First-principles data

Task: estimate the DFT (r2SCAN) result for a neutral O interstitial in Zn$_{5}$CdS$_{5}$Se (R3) (periodic cell with 24 atoms).
Answer: max. displacement of host atoms 0.823 Å

Q: What does DFT (r2SCAN) give for neutral interstitial Al in AlGaSc$_{2}$N$_{4}$ (Pm) (periodic cell with 32 atoms)?
A: The max. displacement of host atoms is 0.791 Å.

Task: estimate the DFT (r2SCAN) result for a neutral O interstitial in Zn$_{3}$CdS$_{3}$Se (P3m1) (periodic cell with 32 atoms).
Answer: max. displacement of host atoms 0.553 Å

Task: estimate the DFT (PBEsol) result for a neutral missing S atom (site 1 of 3) in AlFeCe$_{3}$S$_{7}$ (P6$_{3}$) (periodic cell with 24 atoms).
Answer: max. displacement of host atoms 0.419 Å

Task: estimate the DFT (r2SCAN) result for a neutral O interstitial in Sr2Ir2CuSi3 (Amm2) (32-atom cell).
Answer: max. displacement of host atoms 0.259 Å

Task: estimate the DFT (r2SCAN) result for a neutral missing O atom (4-fold site) in PdCaO$_{3}$ (Cmcm) (periodic cell with 30 atoms).
Answer: max. displacement of host atoms 0.111 Å

Task: estimate the DFT (r2SCAN) result for the neutral point defect Cs_i in HgRbCsF6 (P3m1, #156) (27-atom supercell).
Answer: max. displacement of host atoms 0.714 Å

Task: estimate the DFT (r2SCAN) result for a neutral H interstitial in Sn$_{4}$PbSe$_{5}$ (C2/m) (periodic cell with 30 atoms).
Answer: max. displacement of host atoms 0.508 Å

Q: What does DFT (r2SCAN) give for a neutral O interstitial in AuMgKSe$_{2}$ (P2/c) (periodic cell with 30 atoms)?
A: The max. displacement of host atoms is 0.531 Å.

Task: estimate the r2SCAN+D3(BJ) result for a neutral B interstitial in Sb$_{2}$Se (P-3m1) (periodic cell with 36 atoms).
Answer: max. displacement of host atoms 1.020 Å

Q: What does DFT (r2SCAN) give for a neutral H interstitial in Ba2FeBiO6 (I4/mmm) (30-atom cell) (remark: not the ground state)?
A: The max. displacement of host atoms is 0.381 Å.

Task: estimate the DFT (PBEsol) result for a neutral Rh interstitial in Mg2RhAl4Ge2 (C2/m) (36-atom cell).
Answer: max. displacement of host atoms 0.103 Å

Q: What does DFT (PBEsol) give for a neutral H interstitial in Ni$_{6}$ScP$_{4}$ (P-6m2) (periodic cell with 33 atoms)?
A: The max. displacement of host atoms is 0.153 Å.

Task: estimate the DFT (r2SCAN) result for a neutral H interstitial in Zn$_{2}$PdZr$_{2}$ (P4/mbm) (periodic cell with 30 atoms).
Answer: max. displacement of host atoms 0.030 Å

Q: What does DFT (r2SCAN) give for a neutral C interstitial in Ta3Pd (Pm-3n) (32-atom cell)?
A: The max. displacement of host atoms is 0.410 Å.

Task: estimate the r2SCAN+D3(BJ) result for neutral interstitial Pt in Pt$_{4}$TiSe$_{10}$ (P-3m1) (periodic cell with 45 atoms).
Answer: max. displacement of host atoms 0.231 Å